First-principles data

Al2CrS4 (Fd-3m) by r2SCAN -> interband ε2 at 0.5 eV 14, interband ε2 at 0.75 eV 3.6, interband ε2 at 1 eV 1.9, interband ε2 at 1.25 eV 1.3, interband ε2 at 1.5 eV 1.0, interband ε2 at 2 eV 0.02
Fe7Pd6 (Pbam) by r2SCAN -> DOS at the Fermi level 0.45 per eV per atom
Mg6PdIn2 (P-62m) by r2SCAN -> main component Vzz of the EFG tensor at Pd 1.66 ×10²¹ V/m², asymmetry parameter η of the Pd EFG tensor 0.00, Pd quadrupolar coupling constant CQ (absolute value) 26.5 MHz, highest-frequency Pd NQR line 7.95 MHz, main component Vzz of the EFG tensor at In 12.4 ×10²¹ V/m², asymmetry parameter η of the In EFG tensor 0.00
Li2CdSiS4 (Pmn21) by r2SCAN shifted to the HSE06 gap -> n∞ 2.11, optical permittivity ε_opt 4.45, 589 nm refractive index 2.18, birefringence Δn at long wavelengths 0.040, birefringence at a wavelength of 589 nm 0.053, reciprocal dispersive power 22
tristrontium uranate (Sr3UO6) (P21/c) by r2SCAN -> U 6d PDOS per atom integrated over occupied states 1.8, centre of gravity of the occupied U 6d states with respect to the top of the valence band -2.78 eV, U 5f PDOS per atom integrated over occupied states 2.4, centre of gravity of the occupied U 5f states with respect to the top of the valence band -1.54 eV, O 2p PDOS per atom integrated over occupied states 4.9, centre of gravity of the occupied O 2p states with respect to the top of the valence band -1.59 eV
BaNiRuP2 (I-4m2) by r2SCAN -> orbital-resolved DOS at EF for Ba 5d (eV⁻¹ per Ba atom) 0.58, orbital-resolved DOS at EF for Ni 3d (eV⁻¹ per Ni atom) 0.57, orbital-resolved DOS at EF for Ru 4d (eV⁻¹ per Ru atom) 0.86, orbital-resolved DOS at EF for P 3p (eV⁻¹ per P atom) 0.38
Cs3CdMn2Cl9 (P-3m1) by r2SCAN+U+rVV10 -> electron density-of-states effective mass 0.37 m₀, 300 K effective density of conduction-band states NC 5.7e+18 cm⁻³, separation between the lowest conduction band and the next one of the same spin 1.33 eV, hole effective mass 4.0 m₀, valence-band density-of-states effective mass 12 m₀, valence band effective density of states Nv at room temperature 9.9e+20 cm⁻³
LaZrSn (I4/mmm) by r2SCAN -> ρλ figure of merit along the worst transport axis 99.2 ×10⁻¹⁶ Ω m², spin polarization of the current 38 %
ZrPt5Ga (P4/mmm) by r2SCAN -> mean net atomic charge of Zr from Bader analysis 1.97 e, mean net atomic charge of Pt from Bader analysis -0.56 e, mean net atomic charge of Ga from Bader analysis 0.84 e
PdAg2F (P-6m2) by r2SCAN -> shear modulus of elasticity 28.8 GPa, tensile modulus 79.9 GPa, Poisson's ratio σ 0.39, calculated density 9.65 g/cm^3, bulk modulus of elasticity 116 GPa, universal elastic anisotropy index 1.3
Hf2ZrPd4P4 (Pm) by r2SCAN -> volume per atom 16.7 A^3/atom
Ba2Mg4Ga3Al (P-4m2) by r2SCAN -> interband ε2 at 3 eV 14, interband ε2 at 5 eV 3.6
Hf2ON2 (P1) by HSE06 -> computed lowest direct bandgap 3.28 eV, computed Eg (with SOC) 3.16 eV, computed smallest same-k valence-to-conduction gap with SOC 3.27 eV
orthorhombic perovskite PbRuO3 (Pnma) by r2SCAN -> computed Eg (with SOC) 0.00 eV
Li4NpTa3N8 (R-3m) by r2SCAN -> Ta–N nearest-neighbor distance 2.10 angstrom, Np–N nearest-neighbor distance 2.18 angstrom, Li–N nearest-neighbor distance 2.28 angstrom
Zr3GeO (Cmcm) by r2SCAN -> interband ε2 at 3 eV 12, interband ε2 at 5 eV 8.3
WFe3 (P4/mmm) by r2SCAN -> magnetization 1.55 T, spin polarization at EF 20 %
NbRh2Zn (Pmmn) by r2SCAN -> Nb–Rh nearest-neighbor distance 2.64 angstrom, Rh–Zn nearest-neighbor distance 2.66 angstrom
MgMn2WO6 (P21/c) by r2SCAN+U -> mean net atomic charge of Mg from Bader analysis 1.77 e, mean net atomic charge of Mn from Bader analysis 1.55 e, mean net atomic charge of W from Bader analysis 3.21 e, mean net atomic charge of O from Bader analysis -1.35 e
AgHg2PdF8 (P2/m) by r2SCAN -> main component Vzz of the EFG tensor at Ag 9.57 ×10²¹ V/m², asymmetry parameter η of the Ag EFG tensor 0.57
UNi4Sn (F-43m) by r2SCAN -> interband ε2 at 3 eV 20, interband ε2 at 5 eV 12
EuGe(BO3)2 (R-3), 151Eu Mössbauer spectrum by r2SCAN -> Eu isomer shift relative to EuF3 -14.0 mm/s, Eu Mössbauer quadrupole coupling constant e²qQ -17.93 mm/s, main component Vzz of the EFG tensor at Eu -14.3 ×10²¹ V/m², asymmetry parameter η of the Eu EFG tensor 0.00
Rb2KPbCl6 (P21/c) by r2SCAN+rVV10 -> volume per atom 32.3 A^3/atom
LiBa2Ge3 (Fddd) by HSE06 -> computed lowest direct bandgap 0.28 eV, computed Eg (with SOC) 0.24 eV, computed smallest same-k valence-to-conduction gap with SOC 0.26 eV